{"formula": "ring opening of adsorbed cyclo[C(CH3)(NCH3)N(CH3)Si] to SiC(CH3)(NCH3)2* on Ru(10-11)", "xc": "harmonic transition-state theory on r2SCAN+rVV10//rev-vdW-DF2", "remark": "the same calculation in rev-vdW-DF2 missed its lab check on barriers; a pose with a barely broken bond is lower; only an estimate, as no saddle converged; further bonds break past the saddle", "log10 of the forward rate constant in s⁻¹ (200 °C)": -11.0, "log10 of the forward rate constant in s⁻¹ (300 °C)": -6.7, "log10 of the forward rate constant in s⁻¹ (400 °C)": -3.6}
{"formula": "WOF2* → WOF* + F* on W(110)", "xc": "harmonic transition-state theory on RPBE//rev-vdW-DF2", "log10 of the forward rate constant in s⁻¹ (200 °C)": 11.7, "log10 of the forward rate constant in s⁻¹ (300 °C)": 11.9, "log10 of the forward rate constant in s⁻¹ (400 °C)": 12.0, "log10 of the backward rate constant in s⁻¹ (300 °C, per site at unit coverages)": 9.2, "log10 of the reaction probability per collision from the gas (300 °C)": 0.0}
{"formula": "the reaction cyclo[C(CHCH)CHCHCHCH]* → cyclo[C(CHC)CHCHCHCH]* + H* on Co(0001)", "xc": "harmonic transition-state theory on optB88-vdW//rev-vdW-DF2", "remark": "the same calculation in rev-vdW-DF2 missed its lab check on barriers", "log10 of the forward rate constant in s⁻¹ (200 °C)": 8.8, "log10 of the forward rate constant in s⁻¹ (300 °C)": 9.6, "log10 of the forward rate constant in s⁻¹ (400 °C)": 10.1, "log10 of the backward rate constant in s⁻¹ (300 °C, per site at unit coverages)": 8.7}
{"formula": "Al(CH3)I2_ad → Al(CH3)I_ad + I_ad on Al-terminated γ-TiAl (110)", "xc": "harmonic transition-state theory on optB88-vdW//rev-vdW-DF2", "remark": "the same calculation in rev-vdW-DF2 missed its lab check on barriers", "log10 of the forward rate constant in s⁻¹ (200 °C)": 12.0, "log10 of the forward rate constant in s⁻¹ (300 °C)": 12.0, "log10 of the forward rate constant in s⁻¹ (400 °C)": 12.1, "log10 of the backward rate constant in s⁻¹ (300 °C, per site at unit coverages)": 12.0, "log10 of the reaction probability per collision from the gas (300 °C)": 0.0}
{"formula": "Mo(NH3)F2* → Mo(NH3)F* + F* on the Mo/N-terminated β-Mo2N(001) surface", "xc": "harmonic transition-state theory on RPBE//rev-vdW-DF2", "log10 of the forward rate constant in s⁻¹ (200 °C)": 3.7, "log10 of the forward rate constant in s⁻¹ (300 °C)": 5.3, "log10 of the forward rate constant in s⁻¹ (400 °C)": 6.4, "log10 of the backward rate constant in s⁻¹ (300 °C, per site at unit coverages)": 9.3}
{"formula": "reaction Mo(cyclo[C(CHCH3)CHCHCHCHCH])(PhEt)* → Mo(PhEt)* + cyclo[C(CHCH3)CHCHCHCHCH]* on Mo(111)", "case": "PhEt: ethylbenzene", "xc": "harmonic transition-state theory on rev-vdW-DF2", "remark": "this method missed its lab check on barriers; the barrier may be too low, as DFT didn't follow the whole path", "log10 of the forward rate constant in s⁻¹ (200 °C)": 7.7, "log10 of the forward rate constant in s⁻¹ (300 °C)": 8.6, "log10 of the forward rate constant in s⁻¹ (400 °C)": 9.2, "log10 of the backward rate constant in s⁻¹ (300 °C, per site at unit coverages)": 6.7}
{"formula": "adsorbed MoO(OH)Br2 + adsorbed H → adsorbed MoOBr2 + adsorbed H2O on Si-terminated Mo3Si(110)", "xc": "harmonic transition-state theory on optB88-vdW//rev-vdW-DF2", "remark": "the same calculation in rev-vdW-DF2 missed its lab check on barriers", "log10 of the forward rate constant in s⁻¹ (200 °C, per site at unit coverages)": -2.1, "log10 of the forward rate constant in s⁻¹ (300 °C, per site at unit coverages)": 0.7, "log10 of the forward rate constant in s⁻¹ (400 °C, per site at unit coverages)": 2.7, "log10 of the backward rate constant in s⁻¹ (300 °C, per site at unit coverages)": 2.3}
{"formula": "cyclo[C(O)CH2CHCHCHCHCH2CH]* → cyclo[C(O)CH2CHCHCHCHCHCH]* + H* on Cu(111)", "xc": "harmonic transition-state theory on rev-vdW-DF2", "remark": "this method missed its lab check on barriers", "log10 of the forward rate constant in s⁻¹ (200 °C)": 4.9, "log10 of the forward rate constant in s⁻¹ (300 °C)": 6.4, "log10 of the forward rate constant in s⁻¹ (400 °C)": 7.4, "log10 of the backward rate constant in s⁻¹ (300 °C, per site at unit coverages)": 5.7}
{"formula": "H2O* → OH* + H* on Rh(211)", "xc": "harmonic transition-state theory on optB88-vdW//rev-vdW-DF2", "remark": "the same calculation in rev-vdW-DF2 missed its lab check on barriers", "log10 of the forward rate constant in s⁻¹ (200 °C)": 6.6, "log10 of the forward rate constant in s⁻¹ (300 °C)": 7.5, "log10 of the forward rate constant in s⁻¹ (400 °C)": 8.2, "log10 of the backward rate constant in s⁻¹ (300 °C, per site at unit coverages)": 3.6, "log10 of the reaction probability per collision from the gas (300 °C)": -1.8}
{"formula": "reaction AlCpI2* → AlI2* + (Cp)* on Al-terminated Al3Ti(110)", "xc": "harmonic transition-state theory on r2SCAN+rVV10//rev-vdW-DF2", "remark": "the same calculation in rev-vdW-DF2 missed its lab check on barriers", "log10 of the forward rate constant in s⁻¹ (200 °C)": 7.7, "log10 of the forward rate constant in s⁻¹ (300 °C)": 8.6, "log10 of the forward rate constant in s⁻¹ (400 °C)": 9.2, "log10 of the backward rate constant in s⁻¹ (300 °C, per site at unit coverages)": 9.2, "log10 of the reaction probability per collision from the gas (300 °C)": 0.0}
{"formula": "the reaction HCHO* → HCO* + H* on Si-terminated PtSi(011) (axes b < a < c)", "xc": "harmonic transition-state theory on optB88-vdW//rev-vdW-DF2", "remark": "the same calculation in rev-vdW-DF2 missed its lab check on barriers", "log10 of the forward rate constant in s⁻¹ (200 °C)": -1.7, "log10 of the forward rate constant in s⁻¹ (300 °C)": 0.8, "log10 of the forward rate constant in s⁻¹ (400 °C)": 2.7, "log10 of the backward rate constant in s⁻¹ (300 °C, per site at unit coverages)": 4.9, "log10 of the reaction probability per collision from the gas (300 °C)": -0.1}
{"formula": "the reaction H2O* + F* → HF* + OH* on Ir(111) precovered with 13.6 F per nm²", "case": "1.03 nm² cell", "xc": "harmonic transition-state theory on r2SCAN+rVV10//rev-vdW-DF2", "remark": "the same calculation in rev-vdW-DF2 missed its lab check on clean surfaces' barriers; the barrier may be too low, as DFT didn't follow the whole path; may be too fast, as any rise to the separated fragments isn't counted", "log10 of the forward rate constant in s⁻¹ (200 °C, per site at unit coverages)": 6.8, "log10 of the forward rate constant in s⁻¹ (300 °C, per site at unit coverages)": 8.0, "log10 of the forward rate constant in s⁻¹ (400 °C, per site at unit coverages)": 8.8}